tetragonal Y2Cu3AgGa4 (space group P-4m2) was studied in r2SCAN, where its density of states at the Fermi energy equals 0.44 per eV per atom.

Within r2SCAN, triclinic Ta6S (space group P-1) is found to have a density of states at the Fermi energy of 0.50 per eV per atom.

Within r2SCAN, rhombohedral LaNi4CuGa2 (space group R-3m) is found to have a density of states at the Fermi energy of 0.45 per eV per atom.

ScPt2Sn (space group Fm-3m) was studied in r2SCAN, where its density of states at the Fermi energy equals 0.47 per eV per atom.

hexagonal HfTiZn6 (space group P-6m2) was studied in r2SCAN, where its density of states at the Fermi energy equals 0.51 per eV per atom.

NbVAu (space group Fmm2) was studied in r2SCAN, where its density of states at the Fermi energy equals 0.64 per eV per atom.

tetragonal ScRh2Sn (space group P4/mmm) was studied in r2SCAN, where its density of states at the Fermi energy equals 0.43 per eV per atom.

Within r2SCAN, tetragonal LaAg3Zn (space group I4mm) is found to have a density of states at the Fermi energy of 0.54 per eV per atom.

Within r2SCAN, orthorhombic HgPd2PtO6 (space group Cmmm) is found to have a density of states at the Fermi energy of 0.15 per eV per atom.

tetragonal Ca2InSn (space group P4/mmm) was studied in r2SCAN, where its density of states at the Fermi energy equals 0.45 per eV per atom.

cubic La2AgZn (space group Fm-3m) was studied in r2SCAN, where its density of states at the Fermi energy equals 1.06 per eV per atom.

Within r2SCAN, orthorhombic Sr2Pd2In (space group Immm) is found to have a density of states at the Fermi energy of 0.46 per eV per atom.

orthorhombic La3PtBi (space group Cmcm) was studied in r2SCAN+rVV10, where its density of states at the Fermi energy equals 0.89 per eV per atom.

hexagonal LaMgAl (space group P63/mmc) was studied in r2SCAN, where its density of states at the Fermi energy equals 0.27 per eV per atom.

Hg4CdTeSe4 (space group I-4m2) was studied in r2SCAN+rVV10, where its density of states at the Fermi energy equals 0.006 per eV per atom.

Within r2SCAN, cubic Y2AuIn (space group Fm-3m) is found to have a density of states at the Fermi energy of 0.51 per eV per atom.

Within r2SCAN+rVV10, tetragonal Ag2SnSbSe4 (space group I4/mmm) is found to have a density of states at the Fermi energy of 0.40 per eV per atom.

Within r2SCAN, hexagonal Ni (space group P63/mmc) is found to have a density of states at the Fermi energy of 1.30 per eV per atom.

monoclinic Sr2ZnSi (space group P21/m) was studied in r2SCAN, where its density of states at the Fermi energy equals 0.096 per eV per atom.

tetragonal La4MgAg5 (space group P4/mmm) was studied in r2SCAN, where its density of states at the Fermi energy equals 0.87 per eV per atom.

Cu2NiSe3 (space group Cc) was studied in r2SCAN, where its density of states at the Fermi energy equals 0.63 per eV per atom.

Within r2SCAN, tetragonal Mg4InGa15 (space group P4/mmm) is found to have a density of states at the Fermi energy of 0.32 per eV per atom.

Within r2SCAN+rVV10, monoclinic Ba6Bi2PTe (space group P21/c) is found to have a density of states at the Fermi energy of 0.29 per eV per atom.

Within r2SCAN+rVV10, Ca9Bi3N2 (space group P-3m1) is found to have a density of states at the Fermi energy of 0.23 per eV per atom.